First-principles data

At the r²SCAN level, Au2BiGa (space group R-3m) shows a cell volume per atom of 21.7 Å3/atom.

According to r²SCAN, CP3S3Y8 (space group R-3m) has a ratio of absorption cross-section to particle volume for a small sphere suspended in water at wavelengths of 400 to 700 nm of 13 μm²/μm³ and a ratio of absorption cross-section to particle volume for a small sphere suspended in water at wavelengths of 700 to 1350 nm of 20 μm²/μm³.

According to r²SCAN, Ga3Mg6Sn (space group P21/c) has a density of states at the Fermi level with spin-orbit coupling of 0.24 per eV per atom.

According to r²SCAN, Mg3Sc2Zn3 (space group R3m) has a Bader volume averaged over Sc sites of 13.5 Å3, a Bader volume averaged over Mg sites of 8.3 Å3 and a Bader volume averaged over Zn sites of 32.2 Å3.

At the r²SCAN level, Ni2Si3Sr (space group Cmcm) shows a mean atoms-in-molecules (AIM) charge on Sr of 1.28 e, a mean atoms-in-molecules (AIM) charge on Ni of -0.50 e and a mean atoms-in-molecules (AIM) charge on Si of -0.09 e.

According to r²SCAN+U, Ba2YCr2F11 (space group P32) has a VBM offset between the two spin channels of 3.91 eV and an E_CBM(opposite spin) − E_CBM of 1.11 eV.

According to r²SCAN+rVV10, C9H21P (space group P-1) has an EFG Vzz (P) of -12.3 ×10²¹ V/m² and an electric field gradient asymmetry η at the phosphorus nucleus of 0.06.

According to r²SCAN+rVV10, Ba4AsPBr2 (space group P2/m) has an electron effective mass mn* (density of states) of 1.1 m_e, a conduction-band effective DOS at room temperature of 2.9e+19 cm^-3, an energy difference between the first and second conduction bands of 0.00 eV, a hole eff. mass of 3.2 m_e, an effective hole mass for density of states calculations of 5.2 m_e and an effective density of states in the valence band at room temperature of 2.9e+20 cm^-3.